Crystal; Space group; Functional; Result
Sc₃Ni₃Zn₈; #71; DFT (r2SCAN); "unscreened plasma energy of free electrons 3.82 eV; least unscreened plasma energy over polarisations 2.95 eV; lowest plasmon 13.65 eV; plasmonic quality −ε1/ε2 at 633 nm 0.64; sunlight absorbed by an opaque piece 33 %; daylight through a 10 nm film 28 %"
Cu₃(PO₄)F₃; #146; DFT (r2SCAN); "electron density of states mass 4.5 m_e; effective density of conduction states at 300 K 2.4e+20 per cm³; distance to the next conduction band of its spin 0.11 eV; hole mass 21 m_e; hole density of states mass 25 m_e; effective density of valence states at 300 K 3.1e+21 per cm³"